Computed values

Q: What does TASK on r²SCAN geometries give for Zn2SnO4 (P4122) with 12.5% of the Zn sites occupied by Si (3.1×10²¹ cm⁻³) (periodic array of neutral dopants, site beside 4 O, at the undoped r2SCAN lattice, site symmetry 1, no spin-orbit coupling) (remark: not checked against measurements; the host is distorted throughout the cell)?
A: The doping-induced valence band edge shift (aligned at the host cores) is -0.047 eV, the spectral weight PKm(k) of the valence band edge state is 60 % and the silicon character of the valence band edge is 0.1 %.

Task: estimate the PBEsol in Quantum ESPRESSO on r²SCAN+rVV10 geometries result for a free-standing (10-10) film of 5 cation layers cut from hexagonal (P-3m1) La2O3 (indexed on a 3.9 × 3.9 × 6.1 Å cell, bare) (remark: not checked against measurements).
Answer: γ_surf (mean of both faces) 1.40 J m-2

Q: What does r²SCAN+rVV10 give for the band of the N-H stretch of weakly hydrogen-bonded NH bonded to two Si (one mode per cell) at the reacting site after the step N-H* + Hf(OMe)4 → N-Hf(OMe)3* + MeOH on β-Si3N4(0001) with 6.0 NH2 and 6.0 NH per nm² (1.5 nm² cell) (remark: such values missed their lab check in r2SCAN+rVV10; the product may have lower forms)?
A: The ν̃_harm is 3468 cm^-1 and the harmonic frequency with H replaced by D is 2535 cm^-1.

Q: What does ωB97M-V/C-PCM//B3LYP-D4 give for Si(OH)3–CH3 + F⁻(aq) (Si–C cleavage, low-k OSG cluster model) (1 further explicit water, etchant at 1 mol/L, associative path) (remark: this method missed its lab check; the change with temperature is unreliable; B3LYP-D4 and ωB97M-V disagree, so the saddle may be misplaced; with so few waters the barrier may be far off)?
A: The log10 of the per-bond transition state theory rate in s⁻¹ at 80 °C in 1 M etchant is -7.2.

Task: estimate the RPBE//rev-vdW-DF2 result for the surface reaction CH2CNHCH2_ads → CH2CNHCH_ads + H_ads on single-crystal Ni(111) (remark: not checked against measurements).
Answer: reaction energy for separately adsorbed reactants and products 0.01 eV

Q: What does ωB97X-D3(BJ) give for the gas-phase oxidative addition Ru(CH3)Cp(CO) + CH3OH → RuH(CH3O)(CH3)Cp(CO)?
A: The activation entropy ΔS‡ at 298 K and 1 bar for the singlet pathway from isolated reactants is -185.8 J/(mol K) and the ΔZPVE from the separated reactants to the singlet TS is -0.3 kJ/mol.

Q: What does r2SCAN give for a Ga atom (with a share of the trapped electrons; neighbours O at 1.87, 1.89 and 1.95 Å; nearest metal Ga at 2.39 Å; 4.68 Å from the defect) at interstitial H (charge -1; as a hydroxyl; nearest metals Ga at 2.4 Å, Zn at 2.5 Å, Zn at 2.5 Å, Ga at 2.6 Å and Ga at 2.7 Å) in amorphous Ga-Zn oxide (Ga:Zn = 5:1) (remark: not checked against measurements; a learned potential made the glass; metals trap two of the electrons; includes a lasting rearrangement of the glass; without the cell's charged background, about 0.2 eV higher per unit of positive charge; with the core hole its sign may differ)?
A: The Ga 1s XPS binding energy shift (initial-state approximation) referenced to the mean of all Ga sites in the defect-free film is 0.15 eV and the defect-induced initial-state shift in the Ga 1s binding energy of the same atom is -0.24 eV.

Q: What does optB88-vdW//rev-vdW-DF2 give for Al/Ru-terminated RuAl(110) with adsorbed CH2CN (remark: the same calculation in rev-vdW-DF2 missed its lab check)?
A: The reaction energy to form it from the gases CH4, NH3 and H2 is 2.33 eV.

Task: estimate the TASK result for substitutional C on the Si site near the SiO2/4H-SiC(11-20) interface (0.9 Å into the 4H-SiC from interface 1, at a site bonded to 3 C + 1 O) (remark: one site in one model; shallow levels aren't counted).
Answer: equilibrium charge state for EF = E_VBM of 4H-SiC 0.00 e and equilibrium charge state at EF = EC in 4H-SiC -1 e

Task: estimate the rev-vdW-DF2 result for an ordered monolayer of the thiol C6HF5S (R-SH → RS* + ½ H2, R = pentafluorophenyl) on (110) face of bare molybdenum (2.86 molecules per nm², 1 per cell) (remark: not checked against measurements; a packing with broken molecules is lower, so the layer may not last).
Answer: energy of reaction per attached molecule starting from the unfunctionalised substrate and the gas (negative if downhill) -2.60 eV and area-normalised energy of reaction between the uncoated substrate and the vapour (negative when exothermic) -7.4 eV/nm²

Task: estimate the r²SCAN on HSE06 geometries result for the Ge-Mn pair (Ge(Ga)–Mn(Ga)) in gallium nitride (GaN) (charge +1, spin 2, about C1 symmetry, nucleus: Ga with 4 N at 1.94 to 1.97 Å, 3.18 Å from the atom with the most spin) (remark: the isotropic part lacks core polarization; in a test radical the isotropic part was over 25% off the all-electron value).
Answer: isotropic hyperfine parameter a(⁶⁹Ga) 21.2 MHz and ⁶⁹Ga anisotropic hyperfine parameter b (A∥ = a + 2b) 1.36 MHz

Task: estimate the r²SCAN+rVV10 result for N adsorbed on clean NiAl(110), coverage 4.3 nm⁻² (0.92 nm² cell) (remark: a rebuilt layer, which a real surface needn't reach; this method missed its lab check on level shifts).
Answer: modification-induced work function change, ΔΦ -0.41 eV

Task: estimate the r²SCAN with semicore states result for an O atom (bonded to 2 Ga and 2 Zn at 1.86 to 2.14 Å) in amorphous Ga-Zn oxide (Ga:Zn = 2:1) (defect-free, quenched sample 5) (remark: such values missed their lab check; a learned potential made the glass).
Answer: NQCC C_Q for ¹⁷O 1.79 MHz

Task: estimate the transition-state theory with Eckart tunneling on PBE0-D3(BJ)//ωB97X-D3(BJ) result for the vapor-phase exchange reaction [Ir(acac)(cod)] + BCl3 → [Ir(cod)Cl] + BCl2OC(CH3)(CHC(CH3)(O)) (acac: acetylacetonate, cod: 1,5-cyclooctadiene) (remark: not checked against measurements; overstated, as the saddle lies below the reactants).
Answer: log10 of the bimolecular rate constant in cm³/(molecule·s) at 100 °C (high-pressure limit) -15.8, log10 of the bimolecular rate constant in cm³/(molecule·s) at 200 °C (high-pressure limit) -15.7, log10 of the bimolecular rate constant in cm³/(molecule·s) at 300 °C (high-pressure limit) -15.6 and log10 of the bimolecular rate constant in cm³/(molecule·s) at 400 °C (high-pressure limit) -15.5

Q: What does rev-vdW-DF2 give for adsorbed AlH(CH3)2Cl on θ-CuAl2(101) with mixed Al/Cu termination (remark: this method missed its lab check; a bond is so stretched that an adsorbate may be little more than its pieces)?
A: The E_form using solid Al and CH4, HCl and H2 gases as references is -1.16 eV.

Task: estimate the HSE06-D3//r²SCAN+rVV10 result for Ru(EtCp)2 adsorbed on bare wurtzite ZnO(10-10) (coverage 0.54 per nm², intact) (remark: not checked against measurements).
Answer: Ead (negative values indicate attraction to the surface) -1.47 eV